The neutral C self-interstitial in YPt2B2C (I4/mmm) (30-atom cell) was studied in SCAN, where its density of states within about 0.4 eV of the Fermi level equals 0.239 states/eV per atom. Within DFT (r2SCAN), an Al atom occupying a W lattice site in WP2 (C2/m) (1 in 12) is found to have a density of states within about 0.4 eV of the Fermi level of 0.290 states/eV per atom. A neutral Fe-on-Ni antisite (next to 4 Co, 4 Ni and 4 Pd) in FeCo2PdNi4 (P-4m2) (32-atom cell) was studied in DFT (PBEsol), where its density of states within about 0.4 eV of the Fermi level equals 1.077 states/eV per atom, its spin polarisation near the Fermi level equals -55.14 %, its net spin moment of the cell equals 37.47 μB and its largest spin moment on one atom equals 2.867 μB. Within DFT (PBEsol), Ti substituting for Zr (site 2 of 2) in Zr3V2C5 (R-3m) (1 in 12) (remark: doubtful: the cells may differ in a second way, such as a distortion that only some of them made, so their differences needn't come from the stated change) is found to have a density of states within about 0.4 eV of the Fermi level of 0.329 states/eV per atom. Within r2SCAN+D3(BJ), Pt3Ag5 (R-3m) is found to have a density of states within about 0.4 eV of the Fermi level of 0.371 states/eV per atom. Within hybrid DFT (HSE06), a Pb atom occupying a Sn lattice site in MgAg2Sn (P4/mmm) (1 in 8) is found to have a density of states within about 0.4 eV of the Fermi level of 0.257 states/eV per atom. Within MS-PBEl, a Zn atom occupying a Cu lattice site in Hf4PdCu (Cmmm) (1 in 6) is found to have a density of states within about 0.4 eV of the Fermi level of 0.605 states/eV per atom. Within DFT (r2SCAN), Nb2VCN2 (P3m1) is found to have a density of states within about 0.4 eV of the Fermi level of 0.416 states/eV per atom. Within AM05, a substitutional Au dopant in rhombohedral Sb (R-3m) (1.85% Au) is found to have a density of states within about 0.4 eV of the Fermi level of 0.274 states/eV per atom. An Ir atom occupying a Ru lattice site in MgSc3Ru2 (P4/mmm) (1 in 8) was studied in hybrid DFT (HSE06), where its density of states within about 0.4 eV of the Fermi level equals 0.418 states/eV per atom. A Pd atom occupying a Ta lattice site in TaCo2 (Fd-3m) (1 in 8) was studied in DFT (PBEsol), where its density of states within about 0.4 eV of the Fermi level equals 1.390 states/eV per atom, its spin polarisation near the Fermi level equals -15.18 %, its net spin moment of the cell equals 6.907 μB and its largest spin moment on one atom equals 0.469 μB. Co2Cu2Al3 (I4mm) was studied in DFT (r2SCAN), where its density of states within about 0.4 eV of the Fermi level equals 0.390 states/eV per atom, its spin polarisation near the Fermi level equals 5.02 % and its largest spin moment on one atom equals 0.646 μB. In3BiSSeTe4 (Cm) was studied in rVV10, where its density of states within about 0.4 eV of the Fermi level equals 0.404 states/eV per atom and its energy of mixing from In4SSeTe4 and Bi4SSeTe4 in the Cm structure equals 2.932 meV/atom. Within DFT (r2SCAN), a neutral Ni-on-Ag antisite in Ag2Cu3NiSn2 (Pmm2) (32-atom cell) is found to have a density of states within about 0.4 eV of the Fermi level of 0.377 states/eV per atom. Within r2SCAN+D3(BJ), Nb4Ru (C2/m) is found to have a density of states within about 0.4 eV of the Fermi level of 0.647 states/eV per atom. ordered Ir3Te1.5S0.5 (R3) was studied in DFT (r2SCAN), where its density of states within about 0.4 eV of the Fermi level equals 0.700 states/eV per atom.